Simulation summary

DFT (r2SCAN) predicts that a (2 2 1)-oriented L12 Cu₃Zn surface has a workfunction of 4.55 eV. DFT (r2SCAN) predicts that a (2 0 1)-oriented Mg₂Au surface in P4/nmm has a workfunction of 3.48 eV. DFT (PBEsol) gives a (1 0 0)-oriented Mg₂NiZnGe₂ surface in P-4m2 (no spin) a workfunction of 3.85 eV. r2SCAN+rVV10 predicts that a (0001)-oriented ordered TiSe₀.₅S₁.₅ surface in P-3m1 has a workfunction of 5.84 eV.